Calculated properties

formula  case  functional  remark  bonded Cl–Mo distance [angstrom]  min. Cl-Ag bond length (to surface) [angstrom]  longest Cl–Ag bond length to the surface [angstrom]  height above the topmost non-hydrogen atom of the adsorbate-free surface [angstrom]
Ag(111) (clean surface)  Cl atom (in Cl4Mo; bonded to Mo, and to 2 Ag of the surface) of the adsorbed product of the step MoCl5 → MoCl4* + Cl*, θ = 0.87 nm⁻²  r2SCAN+rVV10  may be in another magnetic state; the product may have lower forms  2.48  2.78  2.81  2.3